r2SCAN on r2SCAN+rVV10 geometries run on uncovered (0001) face of ruthenium, Cl atom (bonded to Ti, and to 2 Ru of the surface; one of 2 alike) of intact adsorbed TiCl4, surface coverage 0.99 nm⁻² finished: net Bader charge of the chlorine atom in the ground state = -0.57 e, Bader charge on core-ionised Cl, counting the hole's positive charge = -0.06 e, Bader electron gain ΔN of the adsorbate in response to core ionization (overestimates the transferred charge) = 0.61, difference between the highest and lowest initial-state Cl 2p3/2 shifts of like atoms = 0.11 eV